Simulation summary

Calculations on monoclinic Y10PN [P2/m] (+3% equibiaxial strain in (001)) with SG4 yield a DOS near EF (about ±0.4 eV) of 1.315 states/eV per atom, an energy difference ΔE with respect to the unstrained lattice of 17.60 meV per atom and an average in-plane stress (tensile positive) of 3.157 GPa. Calculations on tetragonal InAuLaGe2 [I-4m2] (constrained to the LaAuAgGe2 lattice) with hybrid DFT (HSE06) yield a computed band gap Eg of 0.00 eV.